DFT results

PBEsol on r2SCAN geometries run on Mo(110), with half a layer of O in threefold hollows (2×1), one impact of a neutral 25 eV Ar atom, incident along the normal, aimed at a point 0.1 Å from the highest atom, which is O, on a line that passes 0.10 Å from O 1.1 Å above the top and 1.65 Å from Mo at the top, slab at 0 K, at the moment of the greatest force on the projectile (remark: not checked against measurements; one trajectory, not a mean) finished: PE vs. resting slab + distant projectile = 10.69 eV
HSE06 (relaxed in HSE06) run on interstitial H in amorphous In-Al-Zn oxide (In:Al:Zn = 3:1:2), mean over samples, Fermi level at the conduction band minimum, against ½H2 (remark: a learned potential made the glass; the activation energy is too high, to judge by measurements on In-Ga-Zn oxides) finished: E_f + E_m (lowest formation energy, long-range migration barrier), q = +1 = 0.27 eV
r2SCAN with half a core hole run on non-crystalline In–Ga–Zn oxide with [In]:[Ga]:[Zn] = 5:1:3, O atom (neighbours Zn at 1.98 Å (which has 4 O), In at 2.19 Å (5 O), In at 2.30 Å (4 O), In at 2.34 Å (6 O); 3.65 Å from the defect) at an O vacancy (charge 0; the missing O was bonded to 2 In and 2 Zn; nearest metals Zn at 1.5 Å, In at 1.9 Å, In at 2.0 Å, Zn at 2.9 Å and Zn at 3.5 Å), broadening of 1 eV, energy axis shifted so the ZnO peak matches experiment (remark: not checked against measurements; a learned potential made the glass; the structure isn't a minimum in HSE06) finished: O K-edge absorption cross section at the 1st of 3 peaks = 0.94 Mb, σ_peak (O K-edge, 2nd of 3 peaks) = 1.02 Mb, O K-edge absorption cross section at the 3rd of 3 peaks = 0.52 Mb
r2SCAN on HSE06 geometries run on AlN, sulfur replacing nitrogen (S_N), charge 0, spin 1/2, about Cs symmetry, nucleus: S with 4 Al at 2.21 to 2.31 Å, part of the defect, 2.31 Å from the atom with the most spin (remark: the isotropic part lacks core polarization) finished: A_iso(³³S) = -0.84 MHz, b(³³S) [A∥ = a + 2b] = 0.08 MHz
HSE06 ΔSCF on r2SCAN geometries run on GaN, aluminum replacing gallium complexed with calcium replacing gallium (Al_Ga–Ca_Ga), charge -1, atom: N with 1 Al at 1.83 Å, 2 Ga at 1.89 to 1.90 Å and 1 Ca at 2.23 Å, 1.8 Å from the defect (remark: such values missed their lab check) finished: N 1s core-level shift relative to the perfect crystal = -1.44 eV
r2SCAN+rVV10//rev-vdW-DF2 run on the reaction (CH3)2NNH2* → N(CH3)2* + NH2* on Ir(111) precovered with 7.8 NH per nm², 1.03 nm² cell (remark: the same calculation in rev-vdW-DF2 missed its lab check on clean surfaces' barriers; the layer has a lower arrangement that the search missed) finished: barrier height from the adsorbed reactant to the transition state = 0.50 eV
DFT-r2SCAN run on non-crystalline In–Ga–Zn oxide with [In]:[Ga]:[Zn] = 2:1:2, In atom (neighbours O at 2.09, 2.10, 2.14, 2.16 and 2.18 Å; nearest metal Zn at 2.96 Å; 2.33 Å from the defect) at an O vacancy (charge +2; the missing O was bonded to 3 In; nearest metals In at 2.3 Å, In at 2.4 Å, In at 2.5 Å, Zn at 3.2 Å and In at 3.4 Å) (remark: not checked against measurements; a learned potential made the glass; includes a lasting rearrangement of the glass; without the cell's charged background, about 0.2 eV higher per unit of positive charge; with the core hole its sign may differ) finished: In 1s binding energy shift without final-state effects, relative to the In average in the defect-free film = 0.37 eV, initial-state ΔBE(In 1s) vs. the same atom without the defect = 0.68 eV
PBEsol at r2SCAN's lattice run on MgO, nitrogen replacing oxygen complexed with nitrogen replacing oxygen (N_O–N_O), charge +3, C2v symmetry, local vibrational mode: the 2nd highest of 2, an asymmetric Mg-N-Mg stretch (remark: its lab check passed, but had no case like this) finished: mode frequency (harmonic) = 767 cm-1
DD-PBE0 run on O interstitial in amorphous In-Ga-Zn-O (In:Ga:Zn = 3:1:2), site whose q = 0 optimized structure is a peroxide, cation distances 1.93 Å (Zn) and 2.44 Å (In) for one O, 2.27, 2.31 and 2.32 Å (all In) for the other, n-type limit with E_F at the CBM, ½O₂ reservoir (remark: a learned potential made the glass; not checked against measurements, and a related check on crystals missed; one site in one model; includes a lasting rearrangement of the glass) finished: energy required to form the defect in charge state -2 = -1.68 eV
DFT-r2SCAN run on W on Ga's site with added H near the interface of amorphous SiO2 on β-Ga2O3(-201), 2.6 Å on the β-Ga₂O₃ side of interface 1 (remark: one site in one model; shallow levels aren't counted; includes a wider rearrangement of the stack; its depth differs with its charge) finished: stable charge with the Fermi level at the VBM of β-Ga₂O₃ = 4 e, thermodynamically stable charge state with Fermi level at the conduction band edge of β-Ga₂O₃ = 1 e
DFT-r2SCAN run on amorphous Ga-Zn oxide (Ga:Zn = 1:2), Zn atom (bonded to 4 O; 2.52 Å from the defect) at interstitial H (charge +1; as a hydroxyl; nearest metals Zn at 2.3 Å, Zn at 2.5 Å, Ga at 2.6 Å, Zn at 2.8 Å and Ga at 2.9 Å) (remark: such values missed their lab check; a learned potential made the glass; includes a lasting rearrangement of the glass) finished: ⁶⁷Zn quadrupole coupling constant (C_Q) = -12.1 MHz, EFG asymmetry parameter η = 0.84
DFT-r2SCAN run on HfO₂:Sc (Pca2₁, 6.25% cation-site substitution, 1.56% of O sites vacant for charge balance), (001)-oriented film at -1% epitaxial strain, biaxial, one Hf₃₀Sc₂O₆₃ special quasirandom structure, uniform switching through the Pbcm phase, oxygen ions passing through the cation planes (remark: not checked against measurements) finished: ferroelectric switching barrier = 174.0 meV per formula unit, ΔE between final and initial polarization states, E_final − E_initial, with dopants kept on their original sites = 1.8 meV per formula unit, switched charge density along c divided by two (P_s) = 67.9 μC/cm²
ωB97M-V/SMD//B3LYP-D4 run on second transition state in the aqueous cleavage of the Ge-Ge bond of Ge(OH)3-GeH3 (a cluster model of germanium) by water (helped by NH3), 3 further explicit waters, etchant at 1 mol/L, associative path; at this point: Ge-Ge breaks finished: Ge(central)–Ge(leaving) Wiberg index = 0.15, partial charge on the central Ge from IAO population analysis = 1.72 e, IAO partial charge of the leaving germanium atom = -0.39 e
B3LYP-D4/C-PCM run on 2nd TS of Al-O scission in Al₂O₃ wet etching (etchant HF, water solvent, cluster model AlCl₂(H₂O)-OAl(OH)₂(H₂O)), 3 further explicit waters, etchant at 1 mol/L, a path on which the metal first binds the new group; at this point: Al-O breaks finished: Al–O distance to the leaving group = 2.889 Å, absolute value of the imaginary frequency = 52 cm-1
r2SCAN+rVV10 run on SrO-terminated SrMoO₃(001) top electrode / P4mm PbTiO₃(001) / SrO-terminated SrRuO₃(001) bottom electrode stack in short circuit, 17 cation planes thick, ending in TiO2, cubic perovskite SrRuO3 and cubic perovskite SrMoO3 strained to fit the film, abrupt single-domain model, polarized away from the top interface, planes counted from the interface that the polarization points away from (remark: not checked against measurements) finished: layer-resolved out-of-plane cation–anion polar shift (cation layer 13) = 0.26 Å, layer-resolved out-of-plane cation–anion polar shift (cation layer 14) = 0.32 Å, layer-resolved out-of-plane cation–anion polar shift (cation layer 15) = 0.24 Å, layer-resolved out-of-plane cation–anion polar shift (cation layer 16) = 0.29 Å, layer-resolved out-of-plane cation–anion polar shift (cation layer 17) = 0.19 Å
DD-PBE0 on HSE06 geometries run on GaAs, beryllium replacing gallium complexed with an arsenic vacancy (Be_Ga–V_As), charge +1, spin 1/2, about Cs symmetry, nucleus: As with 4 Ga at 2.45 to 2.47 Å, 2.45 Å from the atom with the most spin (remark: this charge is never the stable one) finished: quadrupole coupling constant e²qQ/h of ⁷⁵As = 22.1 MHz, atomic spin population (Voronoi partitioning) = 0.047 electrons
r2SCAN+rVV10 run on Pca2_1 ZrO₂:(La,Sc) with 6.25% La and 6.25% Sc on the cation sublattice and 3.12% charge-compensating V_O on the O sublattice, fully relaxed, one Zr₂₈La₂Sc₂O₆₂ special quasirandom structure (SQS), single-domain, x_1 along the long axis and x_3 along P, with P referenced to fluorite (remark: not checked against measurements; a more distorted form of the stress-free polar phase is lower) finished: 33 component of the piezoelectric strain tensor d = -2.7 pm/V, 31 component of the piezoelectric strain tensor d = -0.5 pm/V, 32 component of the piezoelectric strain tensor d = -3.6 pm/V, 15 component of the piezoelectric strain tensor d = -1.4 pm/V, 24 component of the piezoelectric strain tensor d = 8.7 pm/V, d33,f (clamped film, along c) = -4.16 pm/V
DFT-r2SCAN run on monoclinic ZrO₂, germanium replacing zirconium complexed with scandium replacing zirconium (Ge_Zr–Sc_Zr), q = -1 (remark: such values missed their lab check) finished: initial-state O 1s core-level binding energy shift relative to the pristine crystal for an atom 1.1 Å from the defect center = -0.04 eV, initial-state O 1s core-level binding energy shift relative to the pristine crystal for an atom 2.1 Å from the defect center = 0.08 eV, initial-state O 1s core-level binding energy shift relative to the pristine crystal for an atom 2.2 Å from the defect center = -0.37 eV, initial-state O 1s core-level binding energy shift relative to the pristine crystal for an atom 2.4 Å from the defect center = -0.31 eV, initial-state O 1s core-level binding energy shift relative to the pristine crystal for an atom 2.8 Å from the defect center = -0.44 eV, initial-state O 1s core-level binding energy shift relative to the pristine crystal for an atom 2.9 Å from the defect center = -0.20 eV
r2SCAN+rVV10 run on amorphous La₂Hf₂O₇ network, one H2O molecule, lowest-energy solute site in one amorphous cell, centred 2.39 Å from the nearest atom of the solute-free host, minimum solute–host separation r(H–O) = 1.41 Å (remark: not checked against measurements; a learned potential made the glass; for the intact gas, which may also react with the glass; a lower site may be missing) finished: solution energy (relative to the free gas, negative if bound) = -0.57 eV, ΔZPE of dissolution = 0.09 eV
DFT (LDA) run on Mg-Zr co-doped wurtzite GaN with 8.33% Mg and 8.33% Zr on the cation sites, (0001)-oriented film at -2% epitaxial strain, biaxial, one Ga₄₀Mg₄Zr₄N₄₈ special quasirandom structure, uniform switching through the hexagonal layered (h-BN-type) phase (remark: not checked against measurements) finished: ferroelectric switching barrier = 543.6 meV per formula unit, ΔE between final and initial polarization states, E_final − E_initial, with dopants kept on their original sites = 4.2 meV per formula unit, switched charge density along c divided by two (P_s) = 137.8 μC/cm²
r2SCAN on HSE06 geometries run on HfZrO4 (Pc), La on Hf's site next to Ti on Hf's site, polar orthorhombic phase, Hf and Zr in alternate (001) planes, charge 0, spin 1/2, about C1 symmetry, nucleus: Zr with 7 O at 2.03 to 2.29 Å, 2.26 Å from the atom with the most spin (remark: hardly checked against measurements for such a metal; a lower, rearranged state exists; the isotropic part lacks core polarization; in a test radical the isotropic part was over 25% off the all-electron value) finished: ⁹¹Zr anisotropic hyperfine coupling constant b (A∥ = a + 2b) = -0.41 MHz
r2SCAN+rVV10//rev-vdW-DF2 run on reaction Ru(CH2CHCHCH2)(PhEt)* → Ru(CH2CHCHCH2)* + PhEt* on Ru(0001) precovered with 7.5 CO per nm², 1.59 nm² cell, PhEt: ethylbenzene (remark: the same calculation in rev-vdW-DF2 missed its lab check on clean surfaces' barriers; an adsorbate's ring lies on the surface, and has nearly left its metal; an adsorbed state may be short-lived) finished: barrier height from the adsorbed reactant to the transition state = 0.48 eV
r2SCAN+rVV10 run on Q³ α-cristobalite SiO₂(101) surface (4.9 SiOH nm⁻²), loss peak (mostly the O-H stretch of hydrogen-bonded OH bonded to Si; the higher in wavenumber of 2 such) in the infrared difference spectrum (after less before, reacting groups only, field normal to the surface, 20 cm-1 line width) of the step Hf-O-H* + InMe3 → Hf-O-InMe2* + CH4 (earlier: HfCl4 binds at O-H and loses Cl as HCl, then H2O replaces the grafted group's Cl with OH, releasing HCl (three times)), lateral cell size 1.6 nm² (remark: not checked against measurements; the product may have lower forms) finished: decrease in IR intensity per cell (single-line equivalent, matched by peak height) = 380 km/mol
LC-ωPBE-D3(BJ)/SMD//B3LYP-D4 run on cleavage of the Si–Si bond in the Si cluster model SiH(SiH₃)₂-SiH₃ by HF in water, 6 additional explicit water molecules, 1 M etchant, direct pathway without adduct formation (remark: this method missed its lab check) finished: ΔG‡ at 25 °C (maximum rise in G from the reactants or any prior minimum) = 133.5 kJ/mol, log10 of the Eyring rate constant per bond (s⁻¹) at 25 °C and 1 M etchant = -10.6